Simulation summary

| crystal | space group | case | method | remark | distance between the Mo-C neighbours that the load stretches most (at 17.5% shear strain) [Å] | distance between the Mo-C neighbours that the load stretches most (at 21% shear strain) [Å] | distance between the Mo-C neighbours that the load stretches most (at 24.5% shear strain) [Å] | distance between the Mo-C neighbours that the load stretches most (at 28% shear strain) [Å] |
|---|---|---|---|---|---|---|---|---|
| orthorhombic Mo₂C | Pbcn | ζ-Fe₂N-type (a < c < b), shear on the (010) plane in the [100] direction, all other stress components relaxed | r2SCAN | past the first instability in r2SCAN | 2.278 | 2.327 | 2.359 | 2.361 |